the gas-phase dissociative electron attachment e⁻ + SnMe2(OMe) → SnMe2⁻ + OCH3 was studied in CCSD(T)//ωB97X-D3(BJ) (remark: not checked against measurements), where its 0 K thermochemical threshold energy equals 1.53 eV.
Within ωB97M-V//ωB97X-D3(BJ), the gas-phase dissociative ionization e⁻ + dmamp → (CH3)2NCH2C(O)CH3 + CH3⁺ + 2 e⁻ (parent molecule: 1-dimethylamino-2-methyl-2-propoxyl radical) (remark: not checked against measurements) is found to have a 0 K thermochemical threshold energy of 9.91 eV.
Within ωB97M-V//ωB97X-D3(BJ), the gas-phase dissociative electron attachment e⁻ + SiH2(OEt) → SiH(OEt) + H⁻ (remark: not checked against measurements) is found to have a 0 K thermochemical threshold energy of 1.41 eV.
the gas-phase ion-pair formation e⁻ + SnI → Sn⁺ + I⁻ + e⁻ was studied in PBE0-D3(BJ)//ωB97X-D3(BJ) (remark: not checked against measurements), where its 0 K thermochemical threshold energy equals 7.02 eV.